First-principles data

When a Ga atom (neighbours O at 1.85, 1.89, 1.91 and 2.03 Å; H at 1.69 Å; nearest metal In at 2.95 Å; 1.69 Å from the defect) at an O vacancy holding one H (charge -1; as H on metal; the missing O was bonded to 3 In and 1 Ga; nearest metals Ga at 2.0 Å, In at 2.2 Å, In at 2.3 Å, In at 2.7 Å and In at 3.0 Å) in amorphous InGaZnO4 with a low mass density of 5.53 g cm⁻³ is calculated with r2SCAN (remark: not checked against measurements; a learned potential made the glass; metals trap two of the electrons, and in HSE06 such forms are almost never as stable as charge +1; without the cell's charged background, about 0.2 eV higher per unit of positive charge; with the core hole its sign may differ), the Ga 1s XPS binding energy shift (initial-state approximation) referenced to the mean of all Ga sites in the defect-free film is -0.10 eV and the initial-state Ga 1s core-level binding energy shift relative to the same atom in the defect-free structure is 0.26 eV.